Simulation summary

MoTe2, sheet by HSE06@PBE → ionization potential 4.92 eV
GeSe, two-dimensional structure, on the lattice of GeTe by PBE → ionization potential 5.25 eV
GeSnS2Se2, two-dimensional structure, -1.2% uniaxial strain along a shortest lattice vector by r2SCAN → ionization potential 6.13 eV
CdNi2Cl6, two-dimensional structure by SCAN → ionization potential 7.41 eV